## pristine amorphous HfO₂, reaction [C6H5N]H* + HfCl4 → [C6H5N]HfCl3* + HCl at a full inhibitor layer of aniline (bound by aniline → C6H6N* + H*; 1.7 per nm²), less one molecule per cell,, 1.19 nm² cell
rev-vdW-DF2//r²SCAN+rVV10 results
remark: not checked against measurements; one patch of a glass that a learned potential made; the reference layer relaxed to a lower form
E(separated products) − E(separated reactants): -0.95 eV

## bare TiN(100) slab, reaction [C6H6N]* + Ru(EtCp)(NC4H4) → EtCp* + [C6H6N]Ru(NC4H4) (Ru(EtCp)(NC4H4) = (ethylcyclopentadienyl)(pyrrolyl)ruthenium) at a full inhibitor layer of aniline (bound by aniline → C6H6N* + ½ H2; 4.5 per nm²), 1.78 nm² cell, gas at 10 Pa
transition-state theory on rev-vdW-DF2//r²SCAN+rVV10 results
remark: not checked against measurements; from a constrained structure, not a true saddle; its electronic state is in doubt; the final products' energy is unknown; with estimated vibrations
log10(r_net / s⁻¹) per site at 150 °C, competing reactions neglected: -75.3
log10(r_net / s⁻¹) per site at 250 °C, competing reactions neglected: -61.1
log10(r_net / s⁻¹) per site at 350 °C, competing reactions neglected: -51.4

## product state of O-H* + Ru(cymene)(chd) → O-Ru(cymene)(chd·H)* on amorphous SiO₂ with 4.1 OH per nm², reaction Ru(cymene)(chd·H)* + H2 → Ru(chd·H)(H2)* + cymene (with further changes of bonds), 1.45 nm² cell
r²SCAN+rVV10 results
remark: not checked against measurements; one patch of a glass that a learned potential made; other bonds change too; the precursor's own reaction is doubtful; the slab has a lower form
reaction energy before product desorption, relative to the separated reactants: 0.70 eV
E(separated products) − E(separated reactants): 1.68 eV
energy of desorption of the volatile product: 0.98 eV